Q: What does scalar-relativistic r²SCAN give for the Na–Ni pair (neutral atoms, isolated) (in the lowest electronic state located)?
A: The highest occupied orbital energy (1 Å apart) is -2.76 eV, the highest occupied orbital energy (1.1 Å apart) is -2.96 eV, the highest occupied orbital energy (1.2 Å apart) is -3.26 eV, the highest occupied orbital energy (1.3 Å apart) is -3.62 eV, the highest occupied orbital energy (1.4 Å apart) is -3.76 eV and the highest occupied orbital energy (1.5 Å apart) is -3.62 eV.

Task: estimate the r²SCAN+rVV10 + transition-state theory with a kT/h prefactor result for silicon dangling bond with two N neighbors and one O neighbor, near the interface between Si(001) and Si$_{4}$O$_{5}$N$_{2}$ (1.9 Å into the amorphous Si4O5N2 from interface 1, total charge 0, reaction: Si• + NH3 → Si-NH2 + H) (remark: one path at one site in one model; the bonds that change differ from those named; the released atom ends up bonded, not free; not checked against measurements).
Answer: log10 of the zero-point-corrected reverse rate per second (at 125 °C) -0.5 and log10 of the zero-point-corrected reverse rate per second (at 400 °C) 5.2

Task: estimate the HSE06 result for CdCu$_{2}$Zr (space group Fm-3m) (cell and coordinates from the r²SCAN meta-GGA).
Answer: mean Fermi velocity 6.84 ×10⁵ m/s

Q: What does PBEsol on rescaled r²SCAN geometries give for a free-standing 3.02 nm thick (0001) film of MoP (space group P-6m2) (19 atomic layers, both faces P-terminated) (remark: not checked against measurements)?
A: The excess energy over the bulk crystal (0 K, surplus atoms referred to black P) is 0.083 eV/atom and the excess energy per nominal surface area (0 K, surplus atoms referred to black P) is 1.42 J/m².

Q: What does HSE06-D3(BJ)//r²SCAN+rVV10 with a ωB97M-V cluster correction give for the etch step (*O)3Si(OH) + HF(g) → (*O)3SiF + H2O(g) (HF replacing OH) on a-SiO$_{2}$ slab carrying 1.4 free OH per nm² of surface (scission of the 1.62 Å bond at the Si with starting Si-O bonds of 1.62, 1.64, 1.64 and 1.66 Å, in-plane cell area 1.45 nm²) (remark: not checked against measurements; one patch of a glass that a learned potential made; one site of one small amorphous model; the surface is metastable, as it has a lower form)?
A: The adsorption energy before reaction (negative if bound) is -0.36 eV.

Q: What does HSE06 on r²SCAN geometries give for an O atom (bonded to 3 Ga; 3.55 Å from the defect) at interstitial H (charge +1; as a hydroxyl; nearest metals Ga at 2.4 Å, Zn at 2.4 Å, Ga at 2.6 Å, Ga at 3.1 Å and Ga at 3.2 Å) in amorphous Ga-Zn oxide (Ga:Zn = 5:1) (remark: such values missed their lab check; a learned potential made the glass)?
A: The quadrupole coupling C_Q of ¹⁷O is 6.09 MHz.

Task: estimate the HSE06 on r²SCAN geometries result for an In atom (neighbours O at 2.09, 2.15, 2.21 and 2.32 Å; nearest metal Ga at 3.00 Å; 2.01 Å from the defect) with the most spin in its sphere at an O vacancy (charge +1; the missing O was bonded to 2 In and 1 Ga; nearest metals In at 2.0 Å, In at 2.2 Å, Ga at 2.8 Å, Zn at 3.8 Å and Zn at 4.0 Å) in amorphous InGaZnO4 of low density (5.53 g/cm³) (remark: a learned potential made the glass; this form is never the stable one in HSE06).
Answer: net s spin on the atom (in its PAW sphere) 0.135 electrons, net p spin on the atom (in its PAW sphere) 0.077 electrons and net d spin on the atom (in its PAW sphere) 0.008 electrons

Task: estimate the scalar-relativistic PBE0 result for the Ar–Mo pair (neutral atoms, isolated) (vs. E$_{cm}$, classical scattering on the repulsive part of V(r), lowest state found) (remark: not checked against measurements).
Answer: momentum-transfer cross section (at 100 eV) 4.08 Å², momentum-transfer cross section (at 300 eV) 2.45 Å², momentum-transfer cross section (at 1000 eV) 1.26 Å² and momentum-transfer cross section (at 3000 eV) 0.605 Å²

Q: What does CCSD(T)//ωB97X-D3(BJ) give for the electron-induced cleavage of a free Ni(CO)$_{4}$ molecule into neutral Ni(CO)$_{3}$, the CO⁺ fragment ion and 2 outgoing electrons (remark: not checked against measurements)?
A: The thermochemical threshold energy at 0 K is 15.30 eV.

Task: estimate the HSE06 result for substitutional Sn at the In site with added H near the interface between amorphous Al$_{2}$O$_{3}$ and bixbyite In$_{2}$O$_{3}$(001) (distance to interface 1: 3.7 Å, bixbyite In$_{2}$O$_{3}$ side) (remark: one site in one model; not checked against measurements).
Answer: binding energy (positive if bound) relative to a free H atom (Fermi level at the VBM of bixbyite In2O3) 4.56 eV, binding energy (positive if bound) relative to a free H atom (Fermi level at mid-gap of bixbyite In2O3) 3.26 eV and binding energy (positive if bound) relative to a free H atom (Fermi level at the CBM of bixbyite In2O3) 1.96 eV

Task: estimate the transition-state theory on ωB97M(2)//PBE0-D3(BJ) result for the gas-phase reaction Zn(OEt)2 + H2S → Zn(OEt)(SH) + EtOH (remark: not checked against measurements; the reactants first form a complex; the barrier from the reactants' complex may be much higher).
Answer: log10 of the rate per molecule in s⁻¹ under 100 Pa of the co-reactant (200 °C) 3.7, log10 of the rate per molecule in s⁻¹ under 100 Pa of the co-reactant (300 °C) 3.4 and log10 of the rate per molecule in s⁻¹ under 100 Pa of the co-reactant (400 °C) 3.3

Q: What does PBEsol give for wurtzite AlN doped with Mg on 6.25% of cation sites and charge-compensated by vacancies on 2.08% of the N sites (0 GPa, Al$_{45}$Mg$_{3}$N$_{47}$ quasirandom supercell, single configuration)?
A: The longitudinal sound speed along c at open circuit is 10.40 km/s.

Task: estimate the r²SCAN on r²SCAN+rVV10 geometries result for a surface Rh atom (bonded to H and 9 Rh, and to C of the adsorbate; level with the adsorbate-free surface's top heavy atom) beside intact adsorbed Ta(NMe2)5 on bare (111)-oriented rhodium surface (adsorbed at a surface density of 1.01 × 10¹⁴ per cm²) (remark: at best metastable, as a reacted form is lower).
Answer: Bader charge of Rh (ground state) 0.00 e and Bader charge of Rh (with the core hole, counting its charge) -0.11 e

Task: estimate the rev-vdW-DF2//r²SCAN+rVV10 result for the reaction GeH3(g) + H* → GeH4(g) (abstraction by a radical) at a surface Si atom on H-passivated Si(001)-2×1 (A$_{cell}$ = 2.36 nm²) (remark: r2SCAN+rVV10 missed its lab check on barriers; a barrierless path may exist).
Answer: activation barrier (from the adsorbed state) 0.02 eV, transition-state energy (relative to the separated reactants) -0.23 eV, reverse barrier (from the adsorbed products) 0.23 eV and overall barrier (largest rise from any state to a later one, desorption included) 0.19 eV

Task: estimate the PBEsol result for Ga$_{Al}$ in wurtzite aluminum nitride (space group P6$_{3}$mc) (neutral charge state).
Answer: on-site force constant of Ga (softest direction) 18.0 eV/Å², on-site force constant of Ga (intermediate direction) 19.3 eV/Å² and on-site force constant of Ga (stiffest direction) 19.3 eV/Å²

Q: What does rev-vdW-DF2 with HSE06 band edges give for H$_{O}$ in B4 zinc oxide (each chemical potential set to the energy per atom of the pure element) (remark: not checked against measurements)?
A: The formation energy with Fermi level in mid gap is 2.82 eV and the most stable charge with Fermi level in mid gap is 1 e.